compound, symmetry, functional, remark, B_0 [GPa]
Mg2LuAs2, P-3m1, PET-OMAD-S (machine-learned potential), -, 61
monoclinic Ag3 Ga2 In1 S6, "C2/m, monoclinic", PBEsol, doubtful: it relaxed to a cell whose proportions differ from the given one's by over 8%, 69
cubic Al1 La1 Mg1 Y1, "F-43m, cubic", HSE06, -, 50
tetragonal Al1 C1 La2 Sr1, "P4/mmm, tetragonal", MACE-MPA-0 (machine-learned potential), -, 50
HfTa3CN3, Pm-3m, LDA, -, 356
trigonal Au3 Cs1 Te2, "P-3m1, trigonal", MACE-MPA-0 (machine-learned potential), doubtful: it relaxed to a cell whose proportions differ from the given one's by over 8%, 12
rhombohedral ordered GaP0.4As0.4Sb0.2, "R3m, rhombohedral", PBEsol, -, 69
tetragonal Al2 Fe3 Si1, "P4/mmm, tetragonal", SevenNet-0 (machine-learned potential), -, 198
monoclinic ordered Mg0.5CdZn0.5SO, "Pm, monoclinic", PBE0-1/3, -, 88
tetragonal C3 N1 Ti4, "P4/mmm, tetragonal", PBEsol, doubtful: two programs disagree under PBEsol, 277
tetragonal S2 Te1 Zn3, "I-4m2, tetragonal", PBEsol, -, 68
B2 ScAl, "Pm-3m, cubic", PBEsol, -, 82
monoclinic magnesium carbodiimide, "C2/m, monoclinic", r2SCAN, -, 108
cubic Au1 Li2 Zn1, "F-43m, cubic", PBEsol, -, 66
trigonal Cd1 K1 Li1 S2, "P3m1, trigonal", PBEsol, -, 36
orthorhombic ordered Mg0.2Cd0.4Zn0.4O, "Imm2, orthorhombic", PBEsol, -, 122
rhombohedral La1 Rh1 Si2, "R-3m, rhombohedral", PET-OMAD-S (machine-learned potential), -, 116
orthorhombic Ba1 Cd1 Sr2 Te4, "Cmmm, orthorhombic", PBEsol, -, 38
rhombohedral Ag1 Ca2 Pt3, "R-3m, rhombohedral", HSE06, -, 116
InAlS2, C2/c, SG4, -, 24
tetragonal silver aluminium telluride, "P-4m2, tetragonal", HSE06, -, 46
tetragonal Cd6 Se1 Te5, "P-4m2, tetragonal", PBEsol, -, 43
tetragonal Al1 La1 Sn1, "I4/mmm, tetragonal", PBEsol, -, 63
hexagonal Be3 Mg1 O4, "P6_3mc, hexagonal", PET-OMAD-S (machine-learned potential), -, 178